Computed values

Co incorporated on the Si sublattice in zinc-blende silicon carbide (1E20 defects/cc, defect charge +1, free-carrier scattering off) was studied in HSE06 (partly with r2SCAN force constants) + T-matrix and Boltzmann transport (remark: the same calculation in r2SCAN missed its lab check on dopants that give free carriers; the defect's scattering is probably a little low; may not be converged in the phonon mesh; from a small supercell, whose images affect the defect strongly), where its phonon thermal conductivity at 300 K with defect-induced force-constant changes but no mass difference equals 418 W/(m·K).